Calculated properties

1. isolated neutral B–Cd atom pair, lowest state found, E(AB) − E(A) − E(B): scalar-relativistic r²SCAN (remark: not checked against measurements) interaction energy (0.4 Å apart) 947.8 eV, interaction energy (0.45 Å apart) 696.5 eV, interaction energy (0.5 Å apart) 525.9 eV, interaction energy (0.6 Å apart) 307.5 eV, interaction energy (0.7 Å apart) 178.6 eV, interaction energy (0.8 Å apart) 106.1 eV